Calculated properties

| crystal | case | functional | remark | result |
|---|---|---|---|---|
| initially bare m-HfO2(-111) after substitution of 0.8 O/nm² by 2 Br per O removed | reaction O(surface) + 2 HBr(g) → 2 Br(surface) + H2O(g), in-plane supercell area: 1.31 nm2 | (RPA+rSE)@PBEsol//r2SCAN+rVV10 | not checked against measurements; rSE may overbind here | average ΔE of reaction over the coverage range from zero to the present coverage -2.32 eV |
| the aqueous equilibrium [In(H2O)6]³⁺ + C3H2O4²⁻ ⇌ [In(C3H2O4)(H2O)4]⁺ + 2 H2O | ligand, in any protonation state: malonate | ωB97M-V/C-PCM//B3LYP-D4 with no outer waters | the same calculation in ωB97M-V/SMD missed its lab check | log10 of the stability constant at 25 °C 33.4 |